Computed values

1. PtSi2 (Fm-3m), Zn_Pt center, 1-in-16 replacement: OFR2 density of electronic states g(E) within roughly 0.4 eV on either side of the Fermi level 0.333 states/eV per atom
2. SrPt3Ga4 (P4/mmm), Ni_Pt center (5-fold site), x_Ni = 16.7%: rVV10 density of electronic states g(E) within roughly 0.4 eV on either side of the Fermi level 0.469 states/eV per atom
3. In7As3Sb4 (C2/m): DFT-PBEsol density of electronic states g(E) within roughly 0.4 eV on either side of the Fermi level 0.491 states/eV per atom
4. B19 TiPt: DFT (LDA) density of electronic states g(E) within roughly 0.4 eV on either side of the Fermi level 1.043 states/eV per atom